{"formula": "La2CrVS6", "sg": "P2_1/c", "xc": "DFT (r2SCAN)", "vanadium 3d band centre (filled states only, valence band top at zero) [eV]": -2.03, "number of 3p electrons per sulfur atom in filled states": 4.7, "sulfur 3p band centre (filled states only, valence band top at zero) [eV]": -2.84}
{"formula": "CaLaCuSe3", "sg": "Pnma", "xc": "r²SCAN+rVV10", "selenium 4p band centre (filled states only, valence band top at zero) [eV]": -2.89}
{"formula": "GeV2I6", "sg": "C2/m", "xc": "r²SCAN+U+rVV10", "iodine 5p band centre (filled states only, valence band top at zero) [eV]": -2.80}
{"formula": "KLa5Te8", "sg": "I-4", "xc": "r²SCAN+rVV10", "tellurium 5s band centre (filled states only, valence band top at zero) [eV]": -10.22, "number of 5p electrons per tellurium atom in filled states": 4.6, "tellurium 5p band centre (filled states only, valence band top at zero) [eV]": -1.87}
{"formula": "TlVCl4", "sg": "I4_1/amd", "xc": "r²SCAN+U+rVV10", "chlorine 3p band centre (filled states only, valence band top at zero) [eV]": -2.90}
{"formula": "MnPaCl6", "sg": "P-31m", "xc": "r²SCAN+U+rVV10", "chlorine 3p band centre (filled states only, valence band top at zero) [eV]": -4.13}
{"formula": "BaPb3Te4", "sg": "Cmmm", "xc": "r²SCAN+rVV10", "tellurium 5s band centre (filled states only, valence band top at zero) [eV]": -10.12, "number of 5p electrons per tellurium atom in filled states": 4.7, "tellurium 5p band centre (filled states only, valence band top at zero) [eV]": -1.47}
{"formula": "BaGa2Te4", "sg": "P4/nbm", "xc": "r²SCAN+rVV10", "tellurium 5s band centre (filled states only, valence band top at zero) [eV]": -10.30, "number of 5p electrons per tellurium atom in filled states": 4.5, "tellurium 5p band centre (filled states only, valence band top at zero) [eV]": -1.74}